DFT results

Q: What does DFT (PBE) give for Sb replacing Hg in cinnabar mercury(II) telluride (substituted fraction x = 1/12)?
A: The ΔE_sub is 0.7 eV.

Q: What does MACE-MPA-0+D3(BJ) (machine-learned potential) give for Zn replacing Al (site 3 of 4) in Al₄TeSeS₂ [No. 156] (substituted fraction x = 1/16)?
A: The ΔE_sub is 0.6 eV.

Task: estimate the revPBE result for W substituting for Nb in Li2TaNbO6 [R-3] (1 in 4) (remark: doubtful: it includes the strain energy of another functional's geometry).
Answer: ΔE_sub 2.3 eV

Q: What does DFT (PBE) give for Sn replacing Ga (site 1 of 4) in Ga₄AlAs₅ [No. 160] (substituted fraction x = 1/12) (remark: doubtful)?
A: The ΔE_sub is 1.3 eV.

Task: estimate the PET-OMat-S (machine-learned potential) result for Ti substituting for Hf in HfZrSe2Te2 [P-3m1] (1 in 4) (remark: doubtful: it includes the strain energy of another functional's geometry).
Answer: ΔE_sub 0.4 eV

Q: What does PET-OMat-S (machine-learned potential) give for In substituting for Zn (site 4 of 4) in MgZn2O3 [P3m1] (1 in 12)?
A: The ΔE_sub is 1.1 eV.

Task: estimate the DFT (PBEsol) result for O replacing N in CdZrN₂ [No. 166] (substituted fraction x = 1/14).
Answer: ΔE_sub -2.1 eV

Q: What does r2SCAN meta-GGA give for Bi substituting for Ge (next to 4 Ge) in Ge2Si [I-4m2] (1 in 20)?
A: The ΔE_sub is 1.6 eV.

Task: estimate the r²SCAN+D3(BJ)-ATM result for Bi replacing Pt (next to 6 Se) in Pt₃S₂Se₄ [No. 164] (substituted fraction x = 1/12) (remark: doubtful: it includes the strain energy of another functional's geometry).
Answer: ΔE_sub 1.4 eV

Q: What does DFT-LDA give for Al replacing Mg in dimagnesium silicide [No. 225] (substituted fraction x = 1/32) (remark: doubtful: it includes the strain energy of another functional's geometry)?
A: The ΔE_sub is 0.6 eV.

Q: What does DFT (PBEsol) give for Sb replacing Sn in Si₄Ge₃Sn [No. 156] (substituted fraction x = 1/4)?
A: The ΔE_sub is 0.4 eV.

Q: What does PET-MAD-S 1.6 (machine-learned potential) give for Ge substituting for Si (site 3 of 4) in Ba3SrSi8 [C2/m] (1 in 24)?
A: The ΔE_sub is -0.2 eV.

Task: estimate the SevenNet-l3i5 (machine-learned potential) result for N replacing O (next to 3 Mg and 1 Zn) in MgZnO₂ [No. 156] (substituted fraction x = 1/18).
Answer: ΔE_sub 5.2 eV

Task: estimate the RPBE result for Bi substituting for Se (site 1 of 4) in WMoSe2Te2 [P3m1] (1 in 16) (remark: doubtful: it includes the strain energy of another functional's geometry).
Answer: ΔE_sub 2.2 eV

Task: estimate the PET-OMat-S (machine-learned potential) result for Bi replacing Sn (next to 4 S and 2 Se) in Sn₂S₃Se [No. 46] (substituted fraction x = 1/8).
Answer: ΔE_sub 0.8 eV

Task: estimate the DFT (PBE) result for Sn substituting for As (site 2 of 2) in Ga2PAs [R3m] (1 in 8) (remark: doubtful: it includes the strain energy of another functional's geometry).
Answer: ΔE_sub 1.6 eV

Task: estimate the MACE-MPA-0 (machine-learned potential) result for Bi replacing Se in Mg₄SSeTe₂ [No. 6] (substituted fraction x = 1/4).
Answer: ΔE_sub 2.7 eV

Task: estimate the PBE+D3(BJ) result for Lu replacing Ta in TaNbSSe₃ [No. 156] (substituted fraction x = 1/4) (remark: doubtful).
Answer: ΔE_sub -0.5 eV

Q: What does DFT (PBE) give for Mg replacing Al in GaAlN₂ [No. 160] (substituted fraction x = 1/7) (remark: doubtful: it includes the strain energy of another functional's geometry)?
A: The ΔE_sub is 3.0 eV.

Q: What does PBE+D3 give for Ge substituting for Sb (site 2 of 2) in Ga3As2Sb [P3m1] (1 in 6) (remark: doubtful: it includes the strain energy of another functional's geometry)?
A: The ΔE_sub is 0.3 eV.

Task: estimate the DFT (PBE) result for Sb substituting for Sn in Sn3SiGe4 [P-43m] (1 in 12) (remark: doubtful: it includes the strain energy of another functional's geometry).
Answer: ΔE_sub 0.5 eV

Q: What does PBE+D3(BJ) give for Sb replacing Te (next to 3 Re) in ReMoS₂Te₂ [No. 156] (substituted fraction x = 1/8)?
A: The ΔE_sub is -0.3 eV.

Task: estimate the DFT (PBE) result for Zn replacing Rh in RhAl₃ [No. 123] (substituted fraction x = 1/8).
Answer: ΔE_sub 1.8 eV

Q: What does DFT (PBEsol) give for Pb replacing Ga in strontium lanthanum gallate [No. 107] (substituted fraction x = 1/5)?
A: The ΔE_sub is 4.9 eV.

Q: What does r²SCAN+rVV10 give for Hg substituting for Na in Na2Be2O3 [P21/c] (1 in 8) (remark: doubtful: it includes the strain energy of another functional's geometry)?
A: The ΔE_sub is 4.7 eV.

Task: estimate the MACE-MPA-0+D3(BJ) (machine-learned potential) result for Ga replacing Al (site 2 of 2) in In₃Al₂NAs₄ [No. 8] (substituted fraction x = 1/6).
Answer: ΔE_sub 0.2 eV

Task: estimate the PBE+D3 result for Ge replacing Sb (next to 3 Al and 1 In) in InAlSb₂ [No. 160] (substituted fraction x = 1/14) (remark: doubtful: it includes the strain energy of another functional's geometry).
Answer: ΔE_sub 0.8 eV

Task: estimate the DFT-LDA result for Fe replacing Ni in sederholmite (nickel monoselenide) (substituted fraction x = 1/16) (remark: doubtful).
Answer: ΔE_sub 0.3 eV

Q: What does vdW-DF2 give for Ga replacing Sn (site 2 of 2) in Sn₃GeO₈ [No. 65] (substituted fraction x = 1/6) (remark: doubtful: it includes the strain energy of another functional's geometry)?
A: The ΔE_sub is 0.8 eV.

Q: What does r2SCAN meta-GGA give for Ni replacing Si in ditantalum silicide [No. 140] (substituted fraction x = 1/8)?
A: The ΔE_sub is 0.4 eV.

Task: estimate the PET-OMat-S (machine-learned potential) result for As replacing S in Cd₂SSe [No. 129] (substituted fraction x = 1/8) (remark: doubtful: it includes the strain energy of another functional's geometry).
Answer: ΔE_sub 1.7 eV

Task: estimate the DFT (PBE) result for Cl replacing S in a sheet of tantalum disulphide (substituted fraction x = 1/24) (remark: doubtful: it includes the strain energy of another functional's geometry).
Answer: ΔE_sub -0.5 eV